Simulation summary

α-copper(II) orthovanadate(001) surface in P1̄, triclinic, thickness t = 6.1 Å by r2SCAN => net magnetization 0.23 μB/atom
SrMnTeO₆ in P312, trigonal by r2SCAN => calculated Eg 2.30 eV
HfZr₅TiN₇ in Cm, monoclinic, chlorine substituting for nitrogen (site 2 of 7), 1 out of 21 by r2SCAN+SOC => density of electronic states g(E) within roughly 0.4 eV on either side of the Fermi level 0.349 states/eV per atom
Au₃Sn₂Sb₂ in C2/m, monoclinic by vdW-DF3-opt1 (remark: doubtful: it includes the strain energy of another functional's geometry) => E_form -0.10 eV per atom